Calculated properties

N-site Se in wurtzite AlN (P6$_3$mc) (charge 0, spin 1/2, about Cs symmetry, nucleus: Al with 3 N at 1.88 to 1.89 Å, 1 Se at 2.36 Å and 2 Al at 2.62 to 2.64 Å, with the most spin) was studied in PBEsol on HSE06 geometries, where its net spin on the atom (in its Voronoi cell) equals 0.235 electrons. The Ru-Cl pair (Ru on Mo's site and Cl on Mo's site) in Mo (Im-3m) (108-site supercell) was studied in RPBE on rescaled r2SCAN geometries (remark: the same calculation in r2SCAN missed its lab check on indium's pairs in Cu and Ag), where its binding energy (of the most stable configuration found, positive if they attract) equals 0.320 eV. Al-site Mg paired with Al-site Ga in α-Al$_2$O$_3$ (R$\bar{3}$c) (charge -1, atom: Ga with 6 O at 1.87 to 2.10 Å, part of the defect) was studied in r2SCAN, where its Bader charge of Ga (ground state) equals 1.98 e. A hydroxyl's O at interstitial H (charge +1) in amorphous Ga-Zn oxide (Ga:Zn = 1:5) was studied in r2SCAN with half a core hole (remark: such values missed their lab check; a learned potential made the glass; some sites include a lasting rearrangement of the glass), where its centroid of the O K-edge absorption (over 528 to 548 eV, with 1 eV broadening, calibrated to ZnO's measured peak, mean over 28 sites) equals 540.19 eV, its centroid of the O K-edge absorption (over 528 to 548 eV, with 1 eV broadening, calibrated to ZnO's measured peak, lowest of 28 sites) equals 539.85 eV, its centroid of the O K-edge absorption (over 528 to 548 eV, with 1 eV broadening, calibrated to ZnO's measured peak, highest of 28 sites) equals 540.68 eV, its scatter (1σ) of the centroid of the O K-edge absorption (over 28 sites) equals 0.22 eV, its centroid of the O K-edge absorption (over 528 to 548 eV, with 1 eV broadening, calibrated to ZnO's measured peak, mean over the 5 sites where it's bonded to 1 Ga and 2 Zn) equals 540.08 eV and its centroid of the O K-edge absorption (over 528 to 548 eV, with 1 eV broadening, calibrated to ZnO's measured peak, mean over the 19 sites where it's bonded to 3 Zn) equals 540.22 eV. Within r2SCAN on HSE06 geometries, Ti on Hf's site next to Zr on Hf's site in HfO2 (Pca21) (charge -1, spin 1/2, about C1 symmetry, nucleus: Ti with 7 O at 2.03 to 2.39 Å, part of the defect and with the most spin) (remark: transition-metal guests' couplings missed their lab check; the electron may be partly the host's own; the orbital term is left out, and may be large; in a test radical the isotropic part was over 25% off the all-electron value) is found to have an axial ⁴⁷Ti hyperfine coupling b (A∥ = a + 2b) of 16.5 MHz. Within r2SCAN+rVV10, the reaction HBr(g) → HBr(surface, split or whole) on HBr-modified α-MoO$_3$(010) (3.1 molecules/nm² adsorbed on the bare surface) (simulation cell with a 1.29 nm² cross-section parallel to the surface) (remark: not checked against measurements; a rebuilt layer, which a real surface needn't reach; the slab may be too thin) is found to have a mean reaction energy (from zero up to this coverage) of -0.43 eV and a mean reaction energy (from 1.5 per nm² up to this coverage) of -0.63 eV. the aqueous oxidation of the Si-Ge bond of Si(GeH3)(OH)2-GeH3 (a cluster model of SiGe) by H2O2 (2 further explicit waters, etchant at 1 mol/L, multistep oxidation) was studied in ωB97M-V/SMD//B3LYP-D4 (remark: this method missed its lab check; the change with temperature is unreliable; a lower path may exist; ωB97M-V's barriers for Ge and SiGe are far above those from measured etch rates), where its Gibbs energy barrier at 80 °C (largest rise from the reactants or any minimum reached first) equals 111.5 kJ/mol and its log10 of the Eyring rate per bond in s⁻¹ (80 °C, 1 mol/L of etchant) equals -3.6. Within HSE06, P on Se's site in zinc-blende ZnSe (F-43m) (in its lowest form at each charge) (remark: not checked against measurements) is found to have an isotropic principal value of the elastic dipole (positive if it expands the crystal) (charge -1, Fermi level at the valence band top) of -1.9 eV. Within r2SCAN on HSE06 geometries, Li at an interstitial site paired with Si-site C in α-quartz SiO$_2$ (P3$_2$21) (charge 0, spin 1/2, about C1 symmetry, nucleus: Si with 4 O at 1.60 to 1.66 Å, 2.69 Å from the atom with the most spin) (remark: the isotropic part lacks core polarization) is found to have an isotropic ²⁹Si hyperfine coupling a of -13.5 MHz and an axial ²⁹Si hyperfine coupling b (A∥ = a + 2b) of -1.71 MHz. the reaction Si3H8* → SiH3SiH2SiH2* + H* on Si-terminated tetragonal WSi2(112) precovered with 12.9 O per nm² (1.24 nm² cell) was studied in r2SCAN+rVV10//rev-vdW-DF2 (remark: not checked against measurements; the surface itself rearranges; it may split as it lands; may include a further rebuilding of the surface), where its reaction energy (each species adsorbed separately) equals -0.45 eV. the reaction SiH3I* → SiH2I* + H* on Co/Si-terminated CoSi2(110) was studied in rev-vdW-DF2 (remark: it probably has a faster way to split), where its Si-H distance in the transition state (breaking bond) equals 2.16 Å, its magnitude of the transition state's imaginary frequency (rigid slab) equals 396 cm-1, its net Bader charge on the adsorbate in the transition state equals -0.11 e and its zero-point correction to the forward barrier equals -0.05 eV. Within r2SCAN, manganese-doped silicon (Fd-3m) with a substitutional dopant concentration of 7.7×10²⁰ cm⁻³ (1.56 at.%) (neutral dopants in a periodic supercell, lattice constants fixed at the undoped r2SCAN values, -43m site symmetry, without SOC) (remark: not checked against measurements) is found to have a shift of the conduction band edge on doping (aligned at the host's cores) of 0.054 eV, a spectral weight kept by the conduction band edge of 88 %, a share of the conduction band edge on Mn of 11 % and a spin splitting of the conduction band edge (minority minus majority) of -0.105 eV. Bromine atoms randomly occupying ruthenium lattice sites in Ru (P6$_3$/mmc) (defect-to-lattice-site ratio 6.2:100) was studied in PBEsol, where its density equals 12.2 g/cm³ and its volume change from the perfect crystal with as many sites (uncertain by 0.5 points or more) equals 2.4 %. A Si atom (in a molecule with no bond to the surface; bonded to N and 3 C; one of 2 alike) of intact adsorbed SiMe3(NHSiMe3) on Si(100)-2×1 surface saturated with H–Si–Si–OH dimers, all oriented the same way within a row (adsorbate coverage of 0.85 per nm²) was studied in r2SCAN+rVV10 (remark: the surface is metastable, as it has a lower form), where its bond length Si-N equals 1.76 Å, its shortest bond length Si-C equals 1.86 Å, its longest bond length Si-C equals 1.87 Å and its height above the adsorbate-free surface's top heavy atom equals 2.5 Å. A Mg atom (bonded to 5 C, and to 2 O of the surface) of intact adsorbed MgCp2 on hydroxylated monoclinic ZrO$_2$($\bar{1}$11) surface (4.5 bridging OH/nm²) (adsorbate coverage of 0.75 per nm²) was studied in r2SCAN ΔSCF on r2SCAN+rVV10 geometries (remark: not checked against measurements; partly dissociated, with a bond stretched by over 18%; a bond of the surface opens), where its core-level Mg 2p3/2 binding-energy shift (relative to Mg bonded to 10 C in gaseous MgCp2) equals -1.80 eV, its initial-state part of the Mg 2p3/2 shift (relative to Mg bonded to 10 C in gaseous MgCp2) equals -0.69 eV and its final-state (screening) part of the Mg 2p3/2 shift (relative to Mg bonded to 10 C in gaseous MgCp2) equals -1.11 eV. Zr-site Ru in ZrSi$_2$ (Cmcm) (chemical potentials bounded by the elemental phases or spontaneous vacancy formation, competing compounds not considered) was studied in RPBE on r2SCAN geometries (remark: not checked against measurements), where its solution energy (Zr-rich, Ru from bulk Ru) equals 2.23 eV and its solution energy (Si-rich, Ru from bulk Ru) equals 0.57 eV. Si-C cleavage by F⁻(aq) in SiF$_3$-C(SiH$_3$)$_3$ (cluster model for SiC or SiCO) (microsolvated by 3 extra waters, 1 mol/L etchant, associative route) was studied in ωB97M-V/SMD//B3LYP-D4 (remark: this method missed its lab check; rough, as its top isn't a saddle), where its Gibbs energy barrier at 25 °C (largest rise from the reactants or any minimum reached first) equals 94.0 kJ/mol, its log10 of the Eyring rate per bond in s⁻¹ (25 °C, 1 mol/L of etchant) equals -3.7 and its log10 of the second-order Eyring rate constant per bond in L mol⁻¹ s⁻¹ (25 °C, dilute limit) equals -0.3. the reaction CH3N(CH2)CH2CH2N* → CH2N(CH2)CH2CH2N* + H* on Al-terminated Ni2Al3(10-11) was studied in optB88-vdW//rev-vdW-DF2 (remark: the same calculation in rev-vdW-DF2 missed its lab check), where its activation barrier from the adsorbed reactant equals 1.70 eV. Within PBEsol on HSE06 geometries, a vacant C site paired with Si-site vanadium in 4H-SiC (P6$_3$mc) (4H polytype, charge +1, spin 1, on the hexagonal site of C and the hexagonal site of Si, about C3v symmetry, nucleus: V with 3 C at 2.01 to 2.02 Å, part of the defect and with the most spin) (remark: not checked against measurements) is found to have a quadrupole coupling eQVzz/h of ⁵¹V of -2.58 MHz. Within PBEsol on r2SCAN+rVV10 geometries, the short-circuited TiN(111)/Pca2_1-HfO$_2$(001)/TiN(111) heterostructure with each electrode terminated by its Ti plane (8 cation planes thick, rock-salt TiN strained to fit the film, abrupt single-domain model, polarization counted from cubic fluorite, with 1/2 O added and 1/2 H added for each outermost cation at its top interface) (remark: not checked against measurements) is found to have a difference between the polarities in the two interfaces' mean electron barrier (polarized up minus down) of -0.05 eV and an energy difference between the polarities (polarized up minus down) of -0.34 J/m². Within TASK on r2SCAN geometries, Si-doped AlN (P63mc, 6.25% of Al sites substituted, 3.0×10²¹ cm⁻³) (neutral dopants in a periodic supercell, lattice constants fixed at the undoped r2SCAN values, 3m site symmetry, without SOC) (remark: not checked against measurements) is found to have a theoretical band gap of the undoped host of 5.876 eV. an uncharged 180° domain wall in an SnS-type monolayer of GeTe (wall seeded at an upper-metal atomic row, 2 walls per 10 cells) was studied in r2SCAN+rVV10 (remark: not checked against measurements; the wall may be at a saddle, and functionals differ widely), where its wall energy (negative if stripes are preferred) equals 84.59 meV/Å, its wall width (from the steepest gradient between rows) equals 8.2 Å and its peak polar displacement between the walls as a share of the uniform layer's equals 0.96. the gas-phase dissociative electron attachment e⁻ + Te(OH)(OtBu) → Te(OtBu) + OH⁻ was studied in B2GP-PLYP-D3(BJ)//ωB97X-D3(BJ) (remark: not checked against measurements), where its thermochemical threshold energy at 0 K equals 1.08 eV. Within HSE06-D3(BJ)//r2SCAN+rVV10, the etch reaction 1/2 Ga2O3(s) + 3 HCl(g) + THF(g) → GaCl3(THF)(g) + 1.5 H2O(g) of Ga$_2$O$_3$ bulk (C2/m) (remark: only r2SCAN+rVV10 has a lab check's verdict) is found to have an overall reaction energy per atom removed of -1.29 eV. Within LAK ΔSCF on r2SCAN geometries, a Zn atom (with a share of the trapped electrons; neighbours O at 1.90, 1.93, 1.96 and 2.20 Å; nearest metal Zn at 2.92 Å; 2.23 Å from the defect) at an O vacancy (charge 0; the missing O was bonded to 2 In and 2 Zn; nearest metals Zn at 2.1 Å, Zn at 2.2 Å, In at 2.3 Å, In at 2.6 Å and Zn at 3.3 Å) in amorphous In-Zn oxide (In:Zn = 1:2) (remark: not checked against measurements; a learned potential made the glass) is found to have a core-level Zn 2p binding-energy shift (relative to its element's mean in the defect-free film) of 0.03 eV. the transition state of the gas-phase reaction MoH2Cp2 + Si(OCH3)(OSiH3)3 → MoH(OSi(OSiH3)3)Cp2 + CH4 (singlet path, step 2 of 2; second reactant: a molecular model of a methoxy group; surface modeled: silica) was studied in ωB97X-D3(BJ), where its C-H distance (bond that the reaction forms) equals 1.12 Å and its C-H Mayer bond order (bond that the reaction forms) equals 0.85. Within binary-encounter-Bethe (BEB) theory on G0W0 levels//ωB97X-D3(BJ), gaseous B(vinyl) (name: vinylboron) (remark: not checked against measurements) is found to have an electron-impact ionization rate coefficient (Maxwellian electrons, kT = 2 eV) of 3.4e-16 m³/s, an electron-impact ionization rate coefficient (Maxwellian electrons, kT = 3 eV) of 2.2e-15 m³/s, an electron-impact ionization rate coefficient (Maxwellian electrons, kT = 5 eV) of 1.2e-14 m³/s and an electron-impact ionization rate coefficient (Maxwellian electrons, kT = 10 eV) of 5.6e-14 m³/s. He at an interstitial site in AlNi$_3$ (Pm$\bar{3}$m) (at 1 bar He, assuming no compound formation) was studied in PBEsol on rescaled r2SCAN geometries (remark: not checked against measurements; run without spin, though r2SCAN would give the crystal moments), where its log10 of the solubility in He atoms per host atom (100 °C) equals -61.5, its log10 of the solubility in He atoms per host atom (400 °C) equals -36.7 and its log10 of the solubility in He atoms per host atom (800 °C) equals -25.2. fluorinated bixbyite Y$_2$O$_3$(111) (3.1 bridging F/nm²) after adsorption of 2.1 HF/nm² (simulation cell with a 1.94 nm² cross-section parallel to the surface) was studied in r2SCAN+rVV10, where its mean Bader charge before the modification (surface Y bonded to 1 F of the added atoms) equals 2.22 e, its mean Bader charge after the modification (surface Y bonded to 1 F of the added atoms) equals 2.25 e, its mean length of the intact back bonds to F, O before the modification (surface Y bonded to 1 F of the added atoms) equals 2.276 Å and its mean length of the intact back bonds to F, O after the modification (surface Y bonded to 1 F of the added atoms) equals 2.314 Å. Within G0W0@ωB97X-D3(BJ)//ωB97X-D3(BJ), gaseous CF2ClI (name: chlorodifluoroiodomethane) is found to have a binding energy of occupied level 7 (counted from the highest, with levels of like energy grouped) of 16.7 eV, a binding energy of occupied level 8 (counted from the highest, with levels of like energy grouped) of 18.5 eV and a binding energy of occupied level 9 (counted from the highest, with levels of like energy grouped) of 19.1 eV. A surface N atom (bonded to 2 Si, and to Ga of the adsorbate; 0.3 Å below the adsorbate-free surface's top heavy atom; one of 3 alike) beside reacted GaEt3 (split into C2H5Ga (on N) and 2 × C2H5 (on Si)) on adsorbate-free β-Si$_3$N$_4$(0001) (adsorbate coverage of 0.67 per nm²) was studied in HSE06 ΔSCF on r2SCAN+rVV10 geometries (remark: its lab check passed, but had no case like this; the surface is metastable, as it has a lower form; other products may be lower), where its core-level N 1s binding energy (from the vacuum level of the adsorbate-free surface, calibrated to one measured line) equals 402.27 eV and its core-level N 1s binding-energy shift (relative to the substrate's own line) equals -0.39 eV. A Ga atom (neighbours O at 1.86, 1.86, 1.96, 1.97 and 1.99 Å; nearest metal Zn at 2.87 Å; 3.83 Å from the defect) at an O vacancy (charge +2; the missing O was bonded to 2 Ga and 1 Zn; nearest metals Ga at 2.2 Å, Zn at 2.5 Å, Ga at 2.9 Å, Ga at 3.0 Å and Ga at 3.2 Å) in amorphous In-Ga-Zn oxide (In:Ga:Zn = 1:4:1) was studied in HSE06 on r2SCAN geometries (remark: such values missed their lab check; a learned potential made the glass; includes a lasting rearrangement of the glass), where its quadrupole coupling C_Q of ⁷¹Ga equals -14.9 MHz and its field-gradient asymmetry η equals 0.66.